DFT results

With ωB97M-V/SMD//B3LYP-D4 with no outer waters, we obtain for [Bi(C6H5O7)(H2O)4](aq) (distorted capped trigonal prismatic, singlet, ligand bound by 1 alcohol O and 2 carboxyl O, protonated at carboxyl O; ligand, in any protonation state: citrate) a Wiberg bond order from Bi to the ligand's alcohol O of 0.53, a Bi–O(carboxyl) Wiberg bond index of 0.37, a minimum Bi–water Wiberg bond order of 0.15 and a max. WBI(Bi–OH2) of 0.18.